Simulation summary

crystal, case, functional, "distance from the Si atom to its nearest neighbour, Ga (charge -1) [Å]", "distance from the Si atom to its nearest neighbour, Ga (charge -2) [Å]"
CuAu-ordered AlGaAs2, "Si_i, ordered phase of the alloy", r2SCAN, 2.30, 2.27